DFT results

Crystal & Space group & observed & Method & Result \\
\hline
K$_3$YCl$_6$ & Fm-3m, no. 225 & - & r²SCAN0 & theoretical least direct gap 7.03 eV; density 2.05 g/cm³; energy above competing phases 86 meV/atom \\
olivine-type Mg$_2$SiS$_4$ & - & - & DFT-r2SCAN & theoretical least direct gap 3.46 eV \\
TiO$_2$(B) & C2/m, no. 12 & density = 3.73 g/cm³ (TiO2(B), monoclinic); TiO2 (anatase, I41/amd): smallest direct gap = 3.5 eV & DFT-HSE06 & theoretical least direct gap 4.65 eV; density 3.75 g/cm³ \\
Na$_3$Ni$_4$O$_8$ & P1, no. 1 & - & r²SCAN+U & theoretical least direct gap 0.84 eV \\